First-principles data

amorphous InGaZnO4 quenched at 270 K/ps, Ga atom (bonded to 4 O; 2.83 Å from the defect) at interstitial H (charge -1; as a hydroxyl; nearest metals Ga at 2.3 Å, Ga at 2.8 Å, In at 3.3 Å, In at 3.3 Å and In at 3.6 Å) by r2SCAN (remark: not checked against measurements; a learned potential made the glass; metals trap two of the electrons, and in HSE06 such forms are almost never as stable as charge +1; without the cell's charged background, about 0.2 eV higher per unit of positive charge; with the core hole its sign may differ) => initial-state Ga 1s core-level binding energy shift relative to the Ga average in the defect-free film 0.62 eV, ΔE_B(Ga 1s, initial state) with respect to the same site in the defect-free cell 0.02 eV